First-principles data

With r2SCAN, we obtain for Ni3IrS8 in P-3m1 a net spin moment of 0.00 μB per atom.
With r2SCAN, we obtain for GeS2 in P42/nmc a r2SCAN high-frequency relative permittivity of 5.63.